| Formula | Symmetry | Case | Functional | Structural energy difference relative to the Ccce form [meV/atom] |
|---|---|---|---|---|
| eta-AuSn₄ | Ccce | orthorhombic Aea2 starting geometry | PET-MAD-S 1.6 (machine-learned potential) | 0.000 |